Relaxed structures from a DFT study of a Si dangling bond (backed by two Si and one O) near the interface of HfSiO4 on Si(001)

They can include metastable forms and reference structures, such as a clean host or a free molecule. Learned potentials proposed many of the starting structures, and made any amorphous part.

A reaction's end (H4Hf19O88Si123, charge -1, net moment 1 μB), relaxed in r2SCAN:
234
Lattice="10.8885 0 0 0 10.8885 0 -1.2979 0.0441 32.6726" pbc="T T T"
O 9.256 1.432 0.143
O 1.216 3.94 0.07
O 3.597 6.817 0.068
Si 4.831 5.775 0.44
Si 5.635 10.246 0.446
Si 0.26 5.225 0.464
Si 8.114 2.502 0.638
Si 7.441 8.652 0.63
Si 10.359 0.349 0.696
Si 2.557 7.927 0.728
Si 2.29 2.887 0.757
Si 9.337 4.183 1.741
Si 6.489 1.24 1.77
Si 6.459 6.874 1.799
Si 3.854 4.154 1.912
Si 3.852 9.53 1.857
Si 9.199 9.572 1.89
Si 1.052 1.413 2.051
Si 1.113 6.729 2.067
Si 7.897 5.491 3.097
Si 5.202 2.687 3.159
Si 10.567 8.175 3.232
Si 2.478 10.886 3.237
Si 7.864 0.028 3.288
Si 10.59 2.846 3.3
Si 5.133 8.151 3.288
Si 2.516 5.432 3.395
Si 6.574 4.087 4.51
Si 3.817 1.385 4.587
Si 9.233 1.426 4.614
Si 9.201 6.819 4.577
Si 1.092 9.526 4.58
Si 6.51 9.533 4.631
Si 1.091 4.102 4.697
Si 3.833 6.829 4.71
Si 10.624 0.032 5.926
Si 5.156 0.025 5.97
Si 2.455 2.709 5.992
Si 7.888 2.771 5.965
Si 5.228 5.429 5.953
Si 10.585 5.49 5.97
Si 2.434 8.199 5.998
Si 7.874 8.168 5.975
Si 1.084 1.355 7.348
Si 6.53 1.393 7.313
Si 3.834 4.092 7.312
Si 9.249 4.115 7.348
Si 1.064 6.836 7.333
Si 9.267 9.546 7.292
Si 6.542 6.799 7.36
Si 3.8 9.56 7.356
Si 7.899 0.014 8.641
Si 2.454 5.464 8.645
Si 2.438 0.014 8.723
Si -0.274 2.742 8.692
Si 5.184 2.746 8.677
Si 7.904 5.458 8.731
Si -0.282 8.198 8.68
Si 5.164 8.176 8.697
Si 3.83 1.399 10.035
Si 9.225 1.37 10.03
Si 1.115 4.116 10.031
Si 3.78 6.814 10.05
Si 6.563 9.545 10.033
Si 6.523 4.091 10.076
Si 9.266 6.846 10.066
Si 1.075 9.52 10.07
Si 5.197 0.031 11.364
Si 7.861 2.697 11.417
Si 2.503 2.784 11.38
Si -0.242 5.477 11.391
Si 5.152 5.472 11.408
Si 2.431 8.158 11.436
Si 7.902 8.193 11.424
Si -0.307 10.891 11.375
Si 1.132 1.363 12.62
Si 9.266 4.081 12.685
Si 3.858 9.549 12.704
Si 6.485 1.358 12.832
Si 3.836 4.121 12.828
Si 1.076 6.808 12.845
Si 6.514 6.83 12.764
Si 9.252 9.555 12.808
Si -0.183 2.725 13.935
Si 2.478 0.036 13.971
Si 7.876 5.4 14.031
Si 5.186 8.242 14.123
Si 5.159 2.746 14.234
Si 2.474 5.463 14.206
Si -0.292 8.203 14.189
Si 7.83 10.854 14.181
Si 9.222 1.517 15.24
Si 1.065 4.016 15.434
Si 9.102 6.832 15.422
Si 1.182 9.632 15.397
Si 3.669 1.374 15.494
Si 3.868 6.877 15.53
Si 6.6 4.096 15.556
Si 6.529 9.489 15.679
H 9.657 0.487 16.447
Si -0.496 5.302 16.566
Si 5.626 5.891 16.697
Si 8.329 3.012 16.789
Si 2.757 8.536 16.779
Si 4.91 10.797 16.811
Si 2.021 2.424 16.895
Si 7.332 7.544 16.873
Si 0.059 10.722 17.149
O 9.354 4.223 17.254
O 0.932 1.267 17.498
O 3.864 9.647 17.53
O 0.324 6.18 17.662
O 5.358 0.833 18.102
O 8.181 2.072 18.088
H 5.252 5.522 18.086
O 2.123 8.179 18.259
O 2.412 3.019 18.356
O 7.628 7.546 18.495
Hf 0.576 7.208 19.269
O 3.144 0.656 19.607
Si 4.774 1.014 19.593
O 9.893 8.564 19.798
Hf 3.194 9.42 19.83
O -0.35 0.494 19.86
Hf 8.807 1.758 19.944
Hf 1.495 2.102 19.917
O 9.801 5.909 19.996
O -0.134 3.279 20.122
O 4.146 7.746 20.123
O 5.077 2.461 20.224
O 4.296 5.061 20.247
O 7.488 0.414 20.299
O 1.91 6.293 20.326
O 1.26 9.265 20.275
O 8.307 3.671 20.449
Hf 8.233 7.304 20.352
Si -0.246 9.865 20.484
O 5.188 10.547 20.458
Si 9.708 4.413 20.704
Si 3.482 6.383 20.74
Si 4.208 3.626 20.992
O 2.674 3.164 21.066
O 7.58 9.003 21.265
Si 6.603 10.376 21.429
O 7.026 6.239 21.656
O 1.368 0.966 21.872
O 3.146 9.766 22.032
O 9.311 1.679 22.105
O -0.621 9.913 22.056
O 9.954 4.749 22.283
O 3.585 6.565 22.326
O 9.268 7.374 22.362
O 4.873 3.89 22.487
O 5.715 9.256 22.6
Si 2.647 0.302 22.688
O 6.896 0.572 22.652
O 3.822 1.354 22.91
Si 7.997 1.677 23.118
Si 9.639 6.041 23.221
Hf 7.319 8.016 23.185
Hf -0.195 0.413 23.292
Hf 6.525 5.056 23.309
Hf 4.098 8.206 23.298
O 7.296 3.111 23.364
O 5.711 6.975 23.888
O 2.052 8.001 24.011
O 8.228 5.885 24.052
O 1.839 10.907 24.083
Hf 4.569 2.683 24.179
O 0.018 6.187 24.192
O 8.884 1.004 24.348
O 7.825 9.14 24.664
Si 1.322 6.826 24.879
O -0.245 10.035 24.943
O 5.67 1.309 25.013
O 5.608 4.391 25.167
O 2.424 5.675 25.214
O 3.955 9.206 25.157
O 3.007 3.124 25.314
Hf 1.729 9.444 25.704
Hf 8.853 10.327 25.784
Si 2.523 4.394 26.2
O 0.949 7.692 26.197
Si 5.902 1.098 26.575
Si 4.516 9.264 26.682
O 7.438 0.682 26.918
O 1.066 4.273 26.932
O -1.06 1.183 26.951
O 5.644 8.161 27.056
O 5.054 10.726 27.071
Hf 5.705 4.421 27.201
O 1.206 10.643 27.201
O 5.614 2.492 27.305
O 3.584 4.611 27.441
O 8.983 9.182 27.4
O 3.154 9.1 27.525
O 7.625 4.71 27.73
Si 0.206 0.778 27.815
O 1.129 2.016 28.4
O 5.19 6.14 28.641
Si 5.8 7.649 28.613
Hf 8.406 1.094 28.675
Hf 0.6 4.096 28.779
O 9.569 3.206 28.886
Si 8.477 8.891 28.898
Si 8.645 4.598 28.981
O 7.387 7.677 28.982
O 3.536 0.844 29.061
O -0.924 5.61 29.055
O -0.588 0.295 29.18
O 7.84 10.263 29.465
Si 2.309 1.696 29.58
O 5.248 3.803 29.553
O 1.619 5.717 29.64
O 4.911 8.565 29.583
Hf 3.683 5.044 29.702
Hf 3.353 9.775 29.666
O 7.175 2.074 29.782
O -1.085 8.505 29.819
O 2.409 3.309 29.892
O 1.619 8.777 29.926
O 7.723 4.553 30.325
Si 6.55 3.398 30.432
Hf 0.179 7.015 30.405
O 1.574 0.673 30.613
Hf 0.196 10.101 30.744
O 3.979 5.389 31.589
O 3.856 10.259 31.563
O -0.943 6.094 31.725
H 6.57 8.292 31.933
O 6.124 3.19 31.968
O -1.041 10.792 32.046
O 0.407 8.424 32.06
H 1.699 2.231 32.338

A reaction's end (H4Hf19O88Si123, charge -1, net moment 1 μB), relaxed in r2SCAN:
234
Lattice="10.8885 0 0 0 10.8885 0 -1.2979 0.0441 32.6726" pbc="T T T"
O 9.251 1.435 0.141
O 1.21 3.943 0.07
O 3.59 6.819 0.065
Si 4.825 5.778 0.443
Si 0.254 5.228 0.467
Si 5.63 10.25 0.453
Si 8.109 2.505 0.639
Si 7.435 8.656 0.634
Si 10.354 0.353 0.696
Si 2.553 7.929 0.731
Si 2.284 2.891 0.76
Si 9.33 4.188 1.741
Si 6.484 1.245 1.773
Si 6.451 6.878 1.802
Si 3.848 4.158 1.914
Si 3.845 9.534 1.86
Si 9.194 9.577 1.892
Si 1.044 1.418 2.054
Si 1.107 6.733 2.07
Si 7.89 5.495 3.099
Si 5.195 2.691 3.161
Si 10.561 8.18 3.233
Si 2.47 10.89 3.24
Si 7.858 0.033 3.29
Si 10.582 2.852 3.3
Si 5.126 8.156 3.292
Si 2.509 5.436 3.397
Si 6.566 4.092 4.512
Si 3.81 1.39 4.589
Si 9.226 1.432 4.616
Si 9.193 6.824 4.578
Si 1.084 9.531 4.583
Si 6.503 9.539 4.633
Si 1.083 4.108 4.698
Si 3.824 6.834 4.713
Si 10.616 0.039 5.928
Si 5.148 0.031 5.97
Si 2.447 2.715 5.992
Si 7.88 2.776 5.967
Si 5.22 5.434 5.954
Si 10.578 5.496 5.97
Si 2.425 8.204 5.999
Si 7.866 8.174 5.976
Si 1.077 1.362 7.349
Si 6.52 1.399 7.314
Si 3.825 4.098 7.312
Si 9.242 4.122 7.347
Si 1.054 6.843 7.334
Si 9.254 9.559 7.293
Si 6.533 6.805 7.36
Si 3.791 9.567 7.356
Si 7.885 0.022 8.645
Si 2.444 5.471 8.643
Si 2.434 0.023 8.723
Si -0.283 2.746 8.689
Si 5.174 2.753 8.675
Si 7.895 5.465 8.727
Si -0.291 8.21 8.674
Si 5.154 8.183 8.694
Si 3.827 1.405 10.04
Si 9.217 1.377 10.03
Si 1.107 4.118 10.027
Si 3.772 6.82 10.047
Si 6.544 9.553 10.038
Si 6.513 4.098 10.073
Si 9.255 6.859 10.054
Si 1.066 9.532 10.065
Si 5.187 0.04 11.379
Si 7.852 2.705 11.415
Si 2.495 2.786 11.38
Si -0.25 5.494 11.365
Si 5.144 5.479 11.402
Si 2.423 8.17 11.427
Si 7.887 8.196 11.42
Si -0.316 10.9 11.372
Si 1.106 1.383 12.625
Si 9.25 4.121 12.658
Si 3.832 9.562 12.715
Si 6.49 1.358 12.843
Si 3.832 4.127 12.821
Si 1.07 6.81 12.822
Si 6.495 6.838 12.765
Si 9.233 9.565 12.799
Si -0.226 2.763 13.908
Si 2.442 0.046 13.986
Si 7.856 5.406 14.024
Si 5.172 8.255 14.125
Si 5.155 2.749 14.227
Si 2.471 5.481 14.189
Si -0.319 8.182 14.155
Si 7.852 10.87 14.203
Si 9.324 1.46 15.281
Si 1.058 4.039 15.401
Si 9.088 6.826 15.419
Si 1.154 9.578 15.394
Si 3.664 1.383 15.492
Si 3.86 6.881 15.532
Si 6.609 4.079 15.558
Si 6.523 9.496 15.677
Si -0.122 0.211 16.596
Si -0.498 5.301 16.558
Si 5.627 5.88 16.69
Si 8.36 2.976 16.773
Si 2.739 8.531 16.797
Si 4.897 10.795 16.808
Si 2.016 2.453 16.868
Si 7.322 7.544 16.867
O 9.367 4.205 17.243
O 0.901 1.288 17.39
O 3.845 9.647 17.53
H 9.983 10.35 17.611
O 0.32 6.175 17.664
O 5.353 0.825 18.101
O 8.197 2.059 18.091
H 5.248 5.523 18.081
O 2.081 8.201 18.271
O 2.385 2.995 18.355
O 7.624 7.54 18.492
Hf 0.577 7.169 19.288
O 3.144 0.647 19.613
Si 4.776 1.004 19.593
O -0.324 0.459 19.828
O 9.908 8.566 19.763
Hf 3.189 9.414 19.841
Hf 8.829 1.734 19.935
Hf 1.505 2.095 19.936
O 9.802 5.89 20
O -0.128 3.263 20.131
O 4.145 7.735 20.098
O 5.082 2.448 20.228
O 7.507 0.393 20.293
O 4.318 5.048 20.25
O 1.93 6.256 20.32
Hf 8.235 7.296 20.345
O 1.268 9.233 20.317
O 8.312 3.644 20.451
Si -0.234 9.849 20.491
O 5.197 10.54 20.459
Si 9.706 4.393 20.71
Si 3.5 6.372 20.733
Si 4.222 3.616 20.998
O 2.684 3.161 21.073
O 7.59 8.991 21.262
Si 6.615 10.368 21.426
O 7.035 6.229 21.65
O 1.374 0.951 21.877
O 3.163 9.762 22.04
O 9.328 1.665 22.101
O -0.63 9.904 22.056
O 9.957 4.735 22.287
O 3.604 6.569 22.316
O 9.283 7.364 22.348
O 4.884 3.881 22.493
O 6.906 0.572 22.643
O 5.73 9.249 22.599
Si 2.656 0.295 22.697
O 3.823 1.354 22.916
Si 8.011 1.672 23.112
Si 9.65 6.035 23.215
Hf 7.334 8.007 23.183
Hf -0.19 0.399 23.297
Hf 6.538 5.047 23.311
Hf 4.115 8.202 23.305
O 7.321 3.111 23.36
O 5.725 6.969 23.888
O 8.239 5.89 24.047
O 2.067 7.995 24.014
O 1.844 10.898 24.089
Hf 4.569 2.68 24.189
O 0.03 6.184 24.184
O 8.893 0.996 24.345
O 7.837 9.136 24.658
Si 1.332 6.821 24.877
O -0.241 10.025 24.946
O 5.674 1.305 25.012
O 5.615 4.385 25.165
O 2.431 5.666 25.211
O 3.967 9.206 25.158
O 3.007 3.116 25.323
Hf 1.739 9.437 25.713
Hf 8.858 10.323 25.787
Si 2.524 4.39 26.204
O 0.956 7.683 26.196
Si 5.907 1.096 26.575
Si 4.522 9.264 26.686
O 7.443 0.681 26.917
O -1.057 1.179 26.95
O 1.067 4.275 26.935
O 5.65 8.16 27.059
O 5.059 10.726 27.075
Hf 5.707 4.42 27.206
O 1.207 10.639 27.204
O 5.616 2.491 27.301
O 3.586 4.612 27.441
O 8.984 9.176 27.401
O 3.156 9.099 27.521
O 7.626 4.71 27.732
Si 0.209 0.777 27.817
O 1.131 2.015 28.399
O 5.191 6.141 28.643
Si 5.802 7.648 28.617
Hf 8.409 1.094 28.676
Hf 0.601 4.096 28.783
O 9.57 3.204 28.886
Si 8.479 8.889 28.9
Si 8.647 4.597 28.984
O 7.388 7.676 28.987
O 3.538 0.845 29.062
O -0.923 5.608 29.058
O -0.586 0.295 29.18
O 5.25 3.805 29.548
O 7.842 10.263 29.463
Si 2.311 1.696 29.581
O 1.62 5.717 29.641
O 4.912 8.567 29.583
Hf 3.683 5.045 29.706
Hf 3.354 9.778 29.674
O 7.174 2.074 29.778
O -1.083 8.505 29.821
O 2.41 3.309 29.893
O 1.621 8.779 29.93
O 7.723 4.551 30.326
Si 6.55 3.397 30.432
Hf 0.181 7.017 30.411
O 1.576 0.673 30.612
Hf 0.196 10.102 30.749
O 3.976 5.391 31.591
O 3.854 10.26 31.567
O -0.946 6.097 31.726
H 6.561 8.296 31.937
O 6.118 3.189 31.965
O -1.044 10.798 32.046
O 0.403 8.428 32.062
H 1.691 2.234 32.339

A reaction's end (H4Hf19O88Si123, charge -1, net moment 1 μB), relaxed in r2SCAN:
234
Lattice="10.8885 0 0 0 10.8885 0 -1.2979 0.0441 32.6726" pbc="T T T"
O 9.252 1.435 0.143
O 1.21 3.943 0.071
O 3.591 6.819 0.066
Si 4.826 5.778 0.442
Si 0.256 5.229 0.466
Si 5.63 10.25 0.454
Si 8.111 2.506 0.64
Si 7.436 8.655 0.636
Si 10.356 0.353 0.697
Si 2.554 7.929 0.732
Si 2.284 2.891 0.76
Si 9.331 4.188 1.743
Si 6.485 1.246 1.773
Si 6.452 6.878 1.803
Si 3.849 4.158 1.914
Si 3.846 9.534 1.861
Si 9.194 9.577 1.892
Si 1.046 1.418 2.054
Si 1.107 6.733 2.07
Si 7.89 5.495 3.1
Si 5.196 2.692 3.162
Si 10.561 8.18 3.234
Si 2.471 10.891 3.241
Si 7.859 0.033 3.29
Si 10.584 2.852 3.301
Si 5.127 8.156 3.293
Si 2.51 5.436 3.397
Si 6.566 4.092 4.512
Si 3.81 1.391 4.59
Si 9.227 1.432 4.616
Si 9.193 6.824 4.579
Si 1.084 9.531 4.583
Si 6.503 9.539 4.634
Si 1.084 4.108 4.699
Si 3.825 6.834 4.713
Si 10.616 0.039 5.928
Si 5.148 0.031 5.971
Si 2.447 2.715 5.994
Si 7.881 2.776 5.967
Si 5.22 5.434 5.955
Si 10.578 5.496 5.97
Si 2.425 8.204 5.998
Si 7.866 8.174 5.977
Si 6.52 1.4 7.313
Si 3.825 4.099 7.314
Si 9.242 4.122 7.347
Si 1.054 6.844 7.333
Si 9.251 9.561 7.294
Si 1.078 1.36 7.35
Si 6.534 6.804 7.361
Si 3.79 9.567 7.356
Si 7.882 0.023 8.647
Si 2.444 5.474 8.642
Si 2.437 0.023 8.726
Si -0.285 2.743 8.687
Si 5.175 2.753 8.676
Si 7.895 5.464 8.728
Si -0.292 8.212 8.673
Si 5.154 8.183 8.696
Si 3.833 1.403 10.043
Si 9.212 1.377 10.033
Si 1.108 4.115 10.02
Si 3.771 6.823 10.048
Si 6.541 9.553 10.042
Si 6.514 4.097 10.075
Si 9.255 6.86 10.053
Si 1.067 9.531 10.065
Si 5.184 0.037 11.396
Si 7.847 2.703 11.422
Si 2.5 2.788 11.373
Si -0.25 5.489 11.357
Si 5.143 5.479 11.402
Si 2.422 8.171 11.43
Si 7.89 8.2 11.417
Si -0.318 10.901 11.37
Si 1.098 1.399 12.613
Si 9.247 4.124 12.654
Si 3.812 9.568 12.734
Si 3.833 4.124 12.82
Si 1.074 6.799 12.815
Si 6.492 6.847 12.758
Si 9.23 9.571 12.798
Si 6.495 1.353 12.862
Si -0.225 2.77 13.906
Si 2.423 0.084 13.998
Si 7.853 5.413 14.013
Si -0.327 8.165 14.136
Si 5.172 8.261 14.129
Si 5.142 2.744 14.235
Si 2.476 5.476 14.192
Si 7.875 10.877 14.225
Si 9.389 1.436 15.294
Si 1.204 9.508 15.339
Si 1.058 4.037 15.402
Si 9.083 6.829 15.414
Si 3.644 1.387 15.521
Si 6.616 4.072 15.541
Si 3.885 6.858 15.53
Si 6.532 9.499 15.678
Si -0.496 5.31 16.548
Si 8.372 2.978 16.747
Si 5.648 5.863 16.694
H 0.292 9.869 16.692
Si 2.774 8.504 16.791
Si 4.902 10.792 16.808
Si 1.99 2.459 16.898
Si 7.325 7.546 16.871
Si -0.463 0.337 17.093
O 9.369 4.214 17.227
O 0.866 1.333 17.51
O 3.862 9.633 17.526
O 0.317 6.186 17.653
O 5.36 0.821 18.1
O 8.181 2.098 18.089
H 5.261 5.505 18.082
O 2.077 8.211 18.254
O 2.413 3.024 18.362
O 7.629 7.541 18.493
Hf 0.578 7.174 19.281
O 3.147 0.644 19.602
Si 4.78 1.003 19.591
O 9.91 8.563 19.776
Hf 3.193 9.414 19.841
O -0.307 0.465 19.873
Hf 8.822 1.736 19.932
Hf 1.504 2.091 19.919
O 9.804 5.89 19.996
O -0.129 3.263 20.121
O 4.148 7.733 20.081
O 5.086 2.446 20.227
O 4.321 5.047 20.247
O 7.499 0.4 20.291
O 1.933 6.257 20.305
Hf 8.239 7.296 20.346
O 1.273 9.223 20.316
O 8.313 3.643 20.456
Si -0.228 9.84 20.507
O 5.195 10.538 20.458
Si 9.71 4.392 20.707
Si 3.502 6.371 20.722
Si 4.22 3.614 20.994
O 2.685 3.155 21.068
O 7.593 8.995 21.263
Si 6.613 10.367 21.426
O 7.036 6.231 21.65
O 1.38 0.955 21.882
O 3.164 9.761 22.038
O 9.325 1.66 22.097
O -0.618 9.892 22.073
O 9.962 4.735 22.283
O 3.603 6.577 22.305
O 9.283 7.362 22.349
O 4.883 3.882 22.49
O 6.906 0.567 22.646
O 5.729 9.247 22.597
Si 2.66 0.295 22.698
O 3.832 1.349 22.917
Si 8.011 1.669 23.11
Si 9.652 6.033 23.214
Hf 7.335 8.007 23.183
Hf -0.184 0.403 23.297
Hf 6.539 5.045 23.308
Hf 4.114 8.201 23.305
O 7.319 3.108 23.358
O 5.725 6.967 23.886
O 8.24 5.884 24.046
O 2.068 7.995 24.014
O 1.851 10.897 24.091
Hf 4.573 2.68 24.186
O 0.031 6.182 24.184
O 8.895 0.998 24.344
O 7.84 9.135 24.658
Si 1.333 6.82 24.877
O 5.681 1.308 25.012
O -0.236 10.031 24.95
O 5.619 4.386 25.165
O 2.433 5.667 25.21
O 3.968 9.205 25.159
O 3.012 3.117 25.321
Hf 1.74 9.437 25.714
Hf 8.86 10.324 25.786
Si 2.528 4.39 26.203
O 0.957 7.683 26.196
Si 5.91 1.097 26.575
Si 4.524 9.265 26.686
O 7.445 0.68 26.918
O 1.071 4.273 26.934
O -1.054 1.179 26.951
O 5.653 8.163 27.06
O 5.059 10.728 27.073
Hf 5.711 4.421 27.204
O 1.21 10.637 27.207
O 5.62 2.492 27.303
O 3.59 4.612 27.44
O 8.987 9.178 27.4
O 3.159 9.098 27.523
O 7.63 4.711 27.731
Si 0.211 0.776 27.818
O 1.134 2.015 28.399
O 5.194 6.142 28.643
Si 5.805 7.649 28.617
Hf 8.411 1.094 28.676
Hf 0.604 4.096 28.782
O 9.573 3.205 28.886
Si 8.482 8.89 28.9
Si 8.65 4.598 28.983
O 7.391 7.677 28.988
O 3.54 0.844 29.063
O -0.919 5.609 29.057
O -0.584 0.296 29.182
O 5.253 3.805 29.55
O 7.844 10.263 29.464
Si 2.313 1.695 29.581
O 1.623 5.717 29.641
O 4.915 8.567 29.585
Hf 3.687 5.045 29.705
Hf 3.356 9.777 29.674
O 7.178 2.074 29.78
O -1.08 8.506 29.82
O 2.413 3.309 29.892
O 1.623 8.777 29.931
O 7.727 4.552 30.326
Si 6.553 3.398 30.433
Hf 0.184 7.017 30.41
O 1.578 0.673 30.613
Hf 0.198 10.103 30.75
O 3.977 5.391 31.591
O 3.855 10.26 31.568
O -0.942 6.098 31.726
H 6.56 8.294 31.938
O 6.122 3.192 31.966
O -1.042 10.799 32.046
O 0.405 8.429 32.063
H 1.691 2.235 32.339
